First-principles data

According to r2SCAN ΔSCF on r2SCAN+rVV10 geometries, a surface Rh atom (bonded to H and 9 Rh, and to Si of the adsorbate; 0.1 Å above the adsorbate-free surface's top heavy atom) beside reacted SiH2 (split into SiH (on Rh) and H (on Rh)) on bare Rh(111) slab (areal coverage of 1.01 per square nanometer) (remark: its lab check passed, but had no case like this; other products may be lower) has a Rh 3d5/2 core-level binding energy (CLBE, Fermi-level reference, aligned to one measured peak) of 307.02 eV, a Rh 3d5/2 core-level shift with respect to the substrate line of -0.20 eV, a Rh 3d5/2 XPS shift due to initial-state effects, measured from the substrate's own peak of -0.43 eV and a final-state contribution to the Rh 3d5/2 core-level shift relative to the substrate peak of 0.23 eV.